According to DFT-r2SCAN, FeB-type TiSi (space group Pnma) has a density of states within about 0.2 eV of the Fermi level of 0.267 states/eV per atom.
According to DFT-PBE, the orthorhombic ordered Ga₀.₂Al₀.₈P₀.₆As₀.₄(100) surface (space group Imm2) (7.9 Å film) has an ionization energy of 5.52 eV.